DFT results

When La2Ni4Si3Zn in No. 115 is calculated with r²SCAN, the atomic volume is 16.3 A^3/atom. We ran the Boltzmann equation for a metal (r²SCAN, scaled by Ziman's formula, with PBEsol's spin-orbit correction) on B2CLuNi2 in No. 139 and found that its phonon-limited resistivity at 77 K from the Ziman formula (r2SCAN, including any spin-orbit correction) is 5.70 uOhm cm. We ran r²SCAN+U on Lu2MnO6Ti in No. 14 and found that its ρ_calc is 7.99 g cm⁻³ and its energy above the lowest-energy combination of other phases is 16 meV atom⁻¹. We ran r²SCAN+DMFT at 600 K with a fixed double counting, paramagnetic, from the conductivity under 0.5 eV on TbFe4Si2 in Pnnm and found that its plasma energy ħω_p from σ1(ω) below 0.5 eV in dynamical mean-field theory is 3.62 eV. When LiCaMgSiN3 in C2/m is calculated with r²SCAN, the r2SCAN phonon thermal conductivity in the a direction at 300 K from Boltzmann transport theory is 6.08 W/mK, the κph(300 K) parallel to b from the Peierls–Boltzmann equation at the r²SCAN level is 4.56 W/mK, the lattice thermal conductivity along the c axis at 300 K (BTE, r2SCAN) is 5.80 W/mK, the phonon mean free path at 50% cumulative lattice thermal conductivity at 300 K (BTE, r2SCAN) is 13.2 nm, the isotope-pure κph at T = 300 K, averaged over directions (BTE, r2SCAN) is 5.56 W/mK and the four-phonon contribution to the total scattering rate of heat-carrying phonons at 300 K (BTE, r2SCAN) is 12.0 %. We ran r²SCAN on the Ag5Li5Mg2 (201) surface in No. 12 and found that its specific surface energy is 0.74 J m-2. We ran r²SCAN on the Cr3SiTa2 (11-20) surface in No. 194 (spin-paired calculation) and found that its specific surface energy is 3.27 J m-2. When BiZrO4 in P-1 is calculated with r²SCAN, the compression modulus is 116 GPa. When Ag5Sr2Zn5 in No. 47 is calculated with r²SCAN, the London magnetic penetration depth of the defect-free crystal (r2SCAN plus any SOC correction) is 39 nm, the intrinsic coherence length ξ0 (r²SCAN, SOC-corrected where applicable) is 1060 nm, the r2SCAN λ⟨ω²⟩ with spin-orbit correction where applied is 62 meV² and the Allen-Dynes logarithmic average frequency ωln (r2SCAN, any SOC correction included) is 9.7 meV. When Cs2LiNbTe4 in Fddd is calculated with HSE06, the calculated energy gap is 1.78 eV. When ordered MoTe1.5Se0.5 in No. 156 is calculated with r²SCAN+rVV10, the modulus of rigidity is 31 GPa and the Young's modulus is 75 GPa. We ran HSE06+D3 on S3Sb4 in No. 62 and found that its E_f is -0.10 eV per atom. When the B9MgN (01-18) surface in No. 166 is calculated with r²SCAN, the specific surface energy is 3.11 J m-2. When Bi4Rb2Se7 in No. 11 is calculated with r²SCAN+rVV10 with the gap of HSE06, with independent particles, the k_film(193 nm) is 1.24 and the film n at 193 nm is 0.86. When InMn2Ti3 in No. 123 is calculated with r²SCAN, the redness minus yellowness (a* − b*) is -0.2. When NiO4Sb in No. 109 is calculated with r²SCAN (remark: only rough, in a semimetal), the ratio of the second-largest to the largest principal plasma energy is 1.